DFT results

monoclinic AlWO4(20-1) deposited on TiO2(110) [P4_2/mnm] was studied in r2SCAN+rVV10, where its work of separation equals 2.24 J/m², its shortest distance across equals 1.83 Å and its interface dipole equals 0.0868 eV.
Within r2SCAN+rVV10, B2 HoRh(111) deposited on L-Mg2NF(100), coincidence cell 2 (remark: this method failed a lab check: work of separation) is found to have a work of separation of 1.55 J/m².
monoclinic La2Si2O7(011) deposited on tetragonal AlGaAs2(112) [zincblende (110)] was studied in r2SCAN+rVV10 with HSE06 band edges, where its valence offset (film less substrate) equals -2.67 eV and its conduction offset (film less substrate) equals 2.53 eV.
cubic Si(100) deposited on hexagonal ZnO(10-10), coincidence cell 4 was studied in r2SCAN+rVV10, where its work of separation equals 1.81 J/m², its shortest distance across equals 1.72 Å and its interface dipole equals 0.629 eV.
Within r2SCAN+rVV10, hexagonal Si3N4(11-20) deposited on orthorhombic KAuO2(011) is found to have a work of separation of 1.68 J/m², a shortest distance across of 1.65 Å and an interface dipole of 3.67 eV.
Within r2SCAN+rVV10, orthorhombic Hf3AlN(001) deposited on α-BiTaO4(010) (remark: this method failed a lab check: work of separation) is found to have a work of separation of 2.83 J/m².
Within r2SCAN+rVV10 with HSE06 band edges, Cmcm Y3Ge4(001) on I4/mcm TlInSe2(100) (remark: this method failed a lab check: a barrier's change between two metals on one substrate) is found to have an electron barrier of -0.239 eV and a hole barrier of 1.19 eV.
Within r2SCAN+rVV10, hexagonal Mg(10-10) deposited on ferroelectric orthorhombic HfO2(100), coincidence cell 2 (remark: this method failed a lab check: work of separation) is found to have a work of separation of 1.10 J/m².
Within r2SCAN+rVV10 with HSE06 band edges, a tetragonal CoPt(001)/cubic SiGe(110) Schottky contact (remark: this method failed a lab check: a barrier's change between two metals on one substrate) is found to have an electron barrier of 0.775 eV and a hole barrier of 0.233 eV.
Within r2SCAN with HSE06 band edges, Mg3La on amorphous HfO2 (remark: a learned potential made the glass; doubtful) is found to have a hole barrier of 4.65 eV.
1L-HfSSe/1L-PtSeS was studied in r2SCAN+rVV10, where its binding energy equals 14.6 meV/Å², its spacing equals 3.34 Å and its interface dipole equals -0.0481 eV.
A (010) slab of In5P3S3 in Cm was studied in r2SCAN+rVV10, where its ionization potential equals 6.08 eV.